ScSb3S6 (P21/m), neutral S vacancy, site 2e at 0.11 0.25 0.43, S-rich / r2SCAN+rVV10 / energy of formation with atoms fixed at their unrelaxed positions: 2.12 eV / net moment change: 0.0 μ_B
orthorhombic Sb2Se3 (Pnma), (100) surface, ending in Se over Sb, from the bulk band edges / HSE06 / conduction band minimum below the vacuum level: 4.30 eV [experimental value: Sb2Se3 (Pnma): electron affinity = 4.15 eV]
CsRb2SiF7 (1 1 0) (P4/mbm, #127), terminated by a half layer of Cs2F2 over Rb, from the bulk band edges / r²SCAN / valence band maximum below the vacuum level: 5.83 eV
Nb3Au2 (0 0 1) (I4/mmm, #139), terminated by Au over Nb / r²SCAN / tensile surface stress τ averaged over in-plane directions: 3.3 N/m